Computed values

BEEF-vdW predicts that monoclinic Ti$_3$Fe$_5$RuSi$_2$Ge in Cm (remark: doubtful: the gap is so narrow that the bands may be inverted) has a reciprocal of the direction-averaged inverse hole effective mass of 0.313 m_e.
r2SCAN meta-GGA predicts that monoclinic Cs$_2$Ge$_3$Te$_5$ in C2/m (remark: doubtful: the gap is so narrow that the bands may be crossed or inverted) has a theoretical E$_g$ of 0.08 eV.
DFT (PBEsol) predicts that Mg3Si2 in P4/mbm has an E$_{form}$ of -0.08 eV/atom.
HSE06 hybrid DFT predicts that hexagonal ordered YAs$_{0.5}$Sb$_{0.5}$(11-20) surface in P6$_3$/mmc (6.2 Å film) has an ionization potential (IP) of 4.22 eV.